First-principles data

- Si(110) slab with H atoms on the remaining surface sites, band of the bend of SiH bonded to three Si (2 modes per cell) beside the reacting site before the step H2O(g) → OH* + H* (at two bonded surface atoms (bare Si and bare Si)), 1.3 nm² surface cell: PBEsol ω_harm (intensity-weighted mean) 589 1/cm
- non-crystalline Ga-Zn oxide of metal composition Ga:Zn = 2:1, O atom (bonded to 2 Ga and 1 Zn; 2.79 Å from the defect) at interstitial H (charge +1; as a hydroxyl; nearest metals Ga at 2.3 Å, Zn at 2.4 Å, Ga at 2.5 Å, Ga at 2.5 Å and Zn at 2.6 Å): r²SCAN (remark: not checked against measurements; a learned potential made the glass; without the cell's charged background, about 0.2 eV higher per unit of positive charge; with the core hole its sign may differ) ΔEB(O 1s, initial state) with respect to the pristine-film O average 0.02 eV, initial-state ΔBE(O 1s) vs. the same atom without the defect 0.23 eV